According to optB88-vdW//rev-vdW-DF2, Mo(CH3)Br3* + H* -> MoBr3* + CH4* on Mo (110) (remark: the same calculation in rev-vdW-DF2 missed its lab check; the path may rise further; only an estimate, as no saddle converged; a reactant or product has no intact minimum) has an activation energy relative to the separately adsorbed reactants of 1.06 eV. At the optB88-vdW//rev-vdW-DF2 level, the reaction Ru(Me-amd)2(CO)2* + O* → Ru(Me-amd)2(CO)* + CO2* on Ru(10-11) (Me-amd: N,N'-dimethylacetamidinate) (remark: the same calculation in rev-vdW-DF2 missed its lab check; only an estimate, as no saddle converged) shows an activation energy relative to the separately adsorbed reactants of 1.61 eV. According to optB88-vdW//rev-vdW-DF2, I* + H2O* → OH* + HI* on Si-terminated Mo3Si(110) (remark: the same calculation in rev-vdW-DF2 missed its lab check) has an activation energy relative to the separately adsorbed reactants of 0.80 eV. At the RPBE//rev-vdW-DF2 level, the reaction Si3H8* + F* → SiH3SiH2SiH2* + HF* on Si-terminated IrSi(011) (axes b < a < c) shows an activation energy relative to the separately adsorbed reactants of 1.62 eV. At the optB88-vdW//rev-vdW-DF2 level, O* + NH3* → OH* + NH2* on Si-terminated CoSi2(111) (remark: the same calculation in rev-vdW-DF2 missed its lab check; a lower minimum lies just before the saddle; the top lies below the separated reactants or products) shows an activation energy relative to the separately adsorbed reactants of -0.31 eV. At the optB88-vdW//rev-vdW-DF2 level, the reaction CH3NC(CH3)(O)NCH3* + O* → CH3NC(CH3)(O)NCH2* + OH* on Co(0001) (remark: the same calculation in rev-vdW-DF2 missed its lab check) shows an activation energy relative to the separately adsorbed reactants of 1.35 eV. At the optB88-vdW//rev-vdW-DF2 level, the surface reaction TiHBr3(ads) + H(ads) → TiBr3(ads) + H2(ads) on γ-TiAl(110), Al-terminated (remark: the same calculation in rev-vdW-DF2 missed its lab check; the saddle is only one stage's, and another may be higher; a lower path, on which other bonds change too, may exist; DFT didn't follow the whole path) shows an activation energy relative to the separately adsorbed reactants of 1.48 eV. At the r2SCAN+rVV10//rev-vdW-DF2 level, the reaction Ni(tmeda)Cl2* + H* → Ni(tmeda)Cl* + HCl* on Si-terminated NiSi2(111) (tmeda: tetramethylethylenediamine) (remark: the same calculation in rev-vdW-DF2 missed its lab check; a lower path, on which other bonds change too, may exist; only an estimate, as no saddle converged; further bonds break past the saddle) shows an activation energy relative to the separately adsorbed reactants of 1.19 eV. According to optB88-vdW//rev-vdW-DF2, the reaction IrF6* + Si* → IrF5* + SiF* on Ir(111) precovered with 7.8 Si per nm² (1.03 nm² cell) (remark: the same calculation in rev-vdW-DF2 missed its lab check on clean surfaces' barriers; the surface itself rearranges; an adsorbed state may be short-lived; it may split as it lands; only an estimate, as no saddle converged; the top lies below the separated reactants or products) has an activation energy relative to the separately adsorbed reactants of -0.85 eV. At the optB88-vdW//rev-vdW-DF2 level, the reaction WOCl4* + SiH3* → WOCl3* + SiH3Cl* on W(110) (remark: the same calculation in rev-vdW-DF2 missed its lab check) shows an activation energy relative to the separately adsorbed reactants of 0.66 eV. At the RPBE//rev-vdW-DF2 level, CH3C(N)CH2O* + O* -> CH3C(N)CHO* + OH* on Cu (111) shows an activation energy relative to the separately adsorbed reactants of 0.72 eV. According to optB88-vdW//rev-vdW-DF2, AlH(CH3)2Cl* + TiCl3* → Al(CH3)2Cl* + TiHCl3* on Al3Ti(110) (Al termination) (remark: the same calculation in rev-vdW-DF2 missed its lab check; further bonds break past the saddle) has an activation energy relative to the separately adsorbed reactants of 0.65 eV. At the rev-vdW-DF2 level, the reaction SiH4* + Br* → SiH3* + HBr* on Si-terminated tetragonal MoSi2(112) (remark: this method missed its lab check) shows an activation energy relative to the separately adsorbed reactants of 1.33 eV. According to optB88-vdW//rev-vdW-DF2, the reaction CH2CHCHO* + O* → CH2CHCO* + OH* on Rh(111) (remark: the same calculation in rev-vdW-DF2 missed its lab check) has an activation energy relative to the separately adsorbed reactants of 1.55 eV. According to RPBE//rev-vdW-DF2, Ta(CH3)3Cl2* + Al(CH3)2Cl* → Ta(CH3)3Cl* + Al(CH3)2Cl2* on Al3Ta(110) (Al termination) (remark: an adsorbed state has a lower form, perhaps behind a barrier; only an estimate, as no saddle converged; further bonds break past the saddle) has an activation energy relative to the separately adsorbed reactants of 1.19 eV. At the r2SCAN+rVV10//rev-vdW-DF2 level, RuCl4* + AlCl2* → AlCl3* + RuCl3* on RuAl(100) (Al termination) (remark: the same calculation in rev-vdW-DF2 missed its lab check; the saddle is only one stage's, and another may be higher; DFT didn't follow the whole path) shows an activation energy relative to the separately adsorbed reactants of 0.40 eV. According to RPBE//rev-vdW-DF2, MoOCl4* + SiH3* → MoOCl3* + SiH3Cl* on Mo5Si3(110) (Si termination) (remark: further bonds break past the saddle) has an activation energy relative to the separately adsorbed reactants of 1.67 eV. According to rev-vdW-DF2, the reaction Ru(acac)3* + H* → Ru(acac)2* + Hacac* on Ru/Si-terminated CsCl-type RuSi(110) (Hacac: acetylacetone (enol), acac: acetylacetonate) (remark: this method missed its lab check; the path may rise further; only an estimate, as no saddle converged) has an activation energy relative to the separately adsorbed reactants of 1.27 eV.